gaseous FeF2(CO)4 (name: tetracarbonyldifluoroiron) was studied in G0W0@ωB97X-D3(BJ)//ωB97X-D3(BJ) (remark: not checked against measurements; a ground state's spin is unsure), where its ionisation energy of occupied level 1, counted from the highest, degenerate levels grouped equals 9.6 eV, its ionisation energy of occupied level 2, counted from the highest, degenerate levels grouped equals 10.1 eV, its ionisation energy of occupied level 3, counted from the highest, degenerate levels grouped equals 10.3 eV, its ionisation energy of occupied level 4, counted from the highest, degenerate levels grouped equals 11.6 eV, its ionisation energy of occupied level 5, counted from the highest, degenerate levels grouped equals 11.8 eV and its ionisation energy of occupied level 6, counted from the highest, degenerate levels grouped equals 12.3 eV. Within G0W0@ωB97X-D3(BJ)//ωB97X-D3(BJ), gaseous TiF3Cl (name: chlorotrifluorotitanium) (remark: not checked against measurements) is found to have an ionisation energy of occupied level 1, counted from the highest, degenerate levels grouped of 12.9 eV, an ionisation energy of occupied level 2, counted from the highest, degenerate levels grouped of 14.0 eV, an ionisation energy of occupied level 3, counted from the highest, degenerate levels grouped of 15.7 eV, an ionisation energy of occupied level 4, counted from the highest, degenerate levels grouped of 16.2 eV, an ionisation energy of occupied level 5, counted from the highest, degenerate levels grouped of 16.6 eV and an ionisation energy of occupied level 6, counted from the highest, degenerate levels grouped of 17.0 eV. gaseous AlH(iPr) (name: hydrido(isopropyl)aluminium) was studied in G0W0@ωB97X-D3(BJ)//ωB97X-D3(BJ) (remark: not checked against measurements), where its ionisation energy of occupied level 1, counted from the highest, degenerate levels grouped equals 7.5 eV, its ionisation energy of occupied level 2, counted from the highest, degenerate levels grouped equals 9.5 eV, its ionisation energy of occupied level 3, counted from the highest, degenerate levels grouped equals 10.0 eV, its ionisation energy of occupied level 4, counted from the highest, degenerate levels grouped equals 12.2 eV, its ionisation energy of occupied level 5, counted from the highest, degenerate levels grouped equals 12.2 eV and its ionisation energy of occupied level 6, counted from the highest, degenerate levels grouped equals 12.4 eV. gaseous Ir(hfac)(CO) (name: carbonyl(hexafluoroacetylacetonato)iridium) was studied in G0W0@ωB97X-D3(BJ)//ωB97X-D3(BJ) (remark: not checked against measurements), where its ionisation energy of occupied level 1, counted from the highest, degenerate levels grouped equals 8.4 eV, its ionisation energy of occupied level 2, counted from the highest, degenerate levels grouped equals 8.7 eV, its ionisation energy of occupied level 3, counted from the highest, degenerate levels grouped equals 9.2 eV, its ionisation energy of occupied level 4, counted from the highest, degenerate levels grouped equals 9.9 eV, its ionisation energy of occupied level 5, counted from the highest, degenerate levels grouped equals 10.7 eV and its ionisation energy of occupied level 6, counted from the highest, degenerate levels grouped equals 12.2 eV. gaseous Nb(OEt)4 (name: tetraethoxoniobium) was studied in G0W0@ωB97X-D3(BJ)//ωB97X-D3(BJ) (remark: not checked against measurements), where its ionisation energy of occupied level 1, counted from the highest, degenerate levels grouped equals 6.1 eV, its ionisation energy of occupied level 2, counted from the highest, degenerate levels grouped equals 9.9 eV, its ionisation energy of occupied level 3, counted from the highest, degenerate levels grouped equals 10.1 eV, its ionisation energy of occupied level 4, counted from the highest, degenerate levels grouped equals 10.3 eV, its ionisation energy of occupied level 5, counted from the highest, degenerate levels grouped equals 10.6 eV and its ionisation energy of occupied level 6, counted from the highest, degenerate levels grouped equals 10.9 eV. gaseous NiCpH (name: (cyclopentadienyl)hydridonickel) was studied in G0W0@ωB97X-D3(BJ)//ωB97X-D3(BJ) (remark: not checked against measurements), where its ionisation energy of occupied level 1, counted from the highest, degenerate levels grouped equals 8.5 eV, its ionisation energy of occupied level 2, counted from the highest, degenerate levels grouped equals 8.7 eV, its ionisation energy of occupied level 3, counted from the highest, degenerate levels grouped equals 9.3 eV, its ionisation energy of occupied level 4, counted from the highest, degenerate levels grouped equals 9.5 eV, its ionisation energy of occupied level 5, counted from the highest, degenerate levels grouped equals 9.8 eV and its ionisation energy of occupied level 6, counted from the highest, degenerate levels grouped equals 10.0 eV. gaseous TeOF (name: fluorooxotellurium) was studied in G0W0@ωB97X-D3(BJ)//ωB97X-D3(BJ) (remark: not checked against measurements), where its ionisation energy of occupied level 1, counted from the highest, degenerate levels grouped equals 9.4 eV, its ionisation energy of occupied level 2, counted from the highest, degenerate levels grouped equals 11.5 eV, its ionisation energy of occupied level 3, counted from the highest, degenerate levels grouped equals 11.5 eV, its ionisation energy of occupied level 4, counted from the highest, degenerate levels grouped equals 11.8 eV, its ionisation energy of occupied level 5, counted from the highest, degenerate levels grouped equals 12.6 eV and its ionisation energy of occupied level 6, counted from the highest, degenerate levels grouped equals 13.0 eV. Within G0W0@ωB97X-D3(BJ)//ωB97X-D3(BJ), gaseous ZrF2Cl2 (name: dichlorodifluorozirconium) (remark: not checked against measurements) is found to have an ionisation energy of occupied level 1, counted from the highest, degenerate levels grouped of 12.4 eV, an ionisation energy of occupied level 2, counted from the highest, degenerate levels grouped of 12.7 eV, an ionisation energy of occupied level 3, counted from the highest, degenerate levels grouped of 13.0 eV, an ionisation energy of occupied level 4, counted from the highest, degenerate levels grouped of 13.5 eV, an ionisation energy of occupied level 5, counted from the highest, degenerate levels grouped of 13.8 eV and an ionisation energy of occupied level 6, counted from the highest, degenerate levels grouped of 15.4 eV. Within G0W0@ωB97X-D3(BJ)//ωB97X-D3(BJ), gaseous Pd(allyl)(NH2) (name: (allyl)(amido)palladium) (remark: not checked against measurements) is found to have an ionisation energy of occupied level 1, counted from the highest, degenerate levels grouped of 8.0 eV, an ionisation energy of occupied level 2, counted from the highest, degenerate levels grouped of 8.4 eV, an ionisation energy of occupied level 3, counted from the highest, degenerate levels grouped of 9.5 eV, an ionisation energy of occupied level 4, counted from the highest, degenerate levels grouped of 9.8 eV, an ionisation energy of occupied level 5, counted from the highest, degenerate levels grouped of 10.9 eV and an ionisation energy of occupied level 6, counted from the highest, degenerate levels grouped of 11.7 eV. gaseous ZrCl3(NSi2H6) (name: trichloro(disilylamido)zirconium) was studied in G0W0@ωB97X-D3(BJ)//ωB97X-D3(BJ) (remark: not checked against measurements), where its ionisation energy of occupied level 1, counted from the highest, degenerate levels grouped equals 10.7 eV, its ionisation energy of occupied level 2, counted from the highest, degenerate levels grouped equals 11.6 eV, its ionisation energy of occupied level 3, counted from the highest, degenerate levels grouped equals 12.0 eV, its ionisation energy of occupied level 4, counted from the highest, degenerate levels grouped equals 12.3 eV, its ionisation energy of occupied level 5, counted from the highest, degenerate levels grouped equals 12.6 eV and its ionisation energy of occupied level 6, counted from the highest, degenerate levels grouped equals 13.0 eV. gaseous Fe(OH)(Me-amd) (name: (N,N'-dimethylacetamidinato)(hydroxo)iron) was studied in G0W0@ωB97X-D3(BJ)//ωB97X-D3(BJ) (remark: not checked against measurements), where its ionisation energy of occupied level 1, counted from the highest, degenerate levels grouped equals 7.7 eV, its ionisation energy of occupied level 2, counted from the highest, degenerate levels grouped equals 8.0 eV, its ionisation energy of occupied level 3, counted from the highest, degenerate levels grouped equals 8.0 eV, its ionisation energy of occupied level 4, counted from the highest, degenerate levels grouped equals 9.1 eV, its ionisation energy of occupied level 5, counted from the highest, degenerate levels grouped equals 9.7 eV and its ionisation energy of occupied level 6, counted from the highest, degenerate levels grouped equals 10.1 eV. gaseous ZrCl2Br (name: bromodichlorozirconium) was studied in G0W0@ωB97X-D3(BJ)//ωB97X-D3(BJ) (remark: not checked against measurements), where its ionisation energy of occupied level 1, counted from the highest, degenerate levels grouped equals 8.1 eV, its ionisation energy of occupied level 2, counted from the highest, degenerate levels grouped equals 11.4 eV, its ionisation energy of occupied level 3, counted from the highest, degenerate levels grouped equals 12.1 eV, its ionisation energy of occupied level 4, counted from the highest, degenerate levels grouped equals 12.3 eV, its ionisation energy of occupied level 5, counted from the highest, degenerate levels grouped equals 12.6 eV and its ionisation energy of occupied level 6, counted from the highest, degenerate levels grouped equals 12.9 eV. Within G0W0@ωB97X-D3(BJ)//ωB97X-D3(BJ), gaseous MoO2(OMe) (name: methoxodioxomolybdenum) (remark: not checked against measurements) is found to have an ionisation energy of occupied level 1, counted from the highest, degenerate levels grouped of 9.0 eV, an ionisation energy of occupied level 2, counted from the highest, degenerate levels grouped of 11.3 eV, an ionisation energy of occupied level 3, counted from the highest, degenerate levels grouped of 11.6 eV, an ionisation energy of occupied level 4, counted from the highest, degenerate levels grouped of 12.3 eV, an ionisation energy of occupied level 5, counted from the highest, degenerate levels grouped of 12.6 eV and an ionisation energy of occupied level 6, counted from the highest, degenerate levels grouped of 13.0 eV. gaseous Ta(NH2) (name: amidotantalum) was studied in G0W0@ωB97X-D3(BJ)//ωB97X-D3(BJ) (remark: not checked against measurements), where its ionisation energy of occupied level 1, counted from the highest, degenerate levels grouped equals 6.6 eV, its ionisation energy of occupied level 2, counted from the highest, degenerate levels grouped equals 6.9 eV, its ionisation energy of occupied level 3, counted from the highest, degenerate levels grouped equals 7.2 eV, its ionisation energy of occupied level 4, counted from the highest, degenerate levels grouped equals 7.5 eV, its ionisation energy of occupied level 5, counted from the highest, degenerate levels grouped equals 10.4 eV and its ionisation energy of occupied level 6, counted from the highest, degenerate levels grouped equals 13.8 eV. gaseous Fe(CO)4(PF3) (name: tetracarbonyl(trifluorophosphine)iron) was studied in G0W0@ωB97X-D3(BJ)//ωB97X-D3(BJ) (remark: not checked against measurements), where its ionisation energy of occupied level 1, counted from the highest, degenerate levels grouped equals 8.4 eV, its ionisation energy of occupied level 2, counted from the highest, degenerate levels grouped equals 8.6 eV, its ionisation energy of occupied level 3, counted from the highest, degenerate levels grouped equals 9.9 eV, its ionisation energy of occupied level 4, counted from the highest, degenerate levels grouped equals 13.1 eV, its ionisation energy of occupied level 5, counted from the highest, degenerate levels grouped equals 14.8 eV and its ionisation energy of occupied level 6, counted from the highest, degenerate levels grouped equals 15.0 eV. gaseous In(SiCl3)Cl2 (name: dichloro(trichlorosilyl)indium) was studied in G0W0@ωB97X-D3(BJ)//ωB97X-D3(BJ), where its ionisation energy of occupied level 1, counted from the highest, degenerate levels grouped equals 10.6 eV.